Computed values

At the rMS-RPBEl level, Zr3Mo (#71) shows a density of electronic states g(E) within roughly 0.2 eV on either side of the Fermi level of 1.048 states/eV per atom and an average vF of 3.669 10⁵ m/s.